Computed values

## cubic NbO (space group #221), under uniaxial strain of +1% in the [111] direction
PBEsol results
density of states within about 0.2 eV of the Fermi level: 0.379 states/eV per atom
energy relative to the unstrained cell: 1.130 meV/atom
uniaxial stress, positive in tension: 2.976 GPa

## rhombohedral Cs4ZnP2 (space group #166)
PBEsol results
elastic Debye temperature: 128.5 K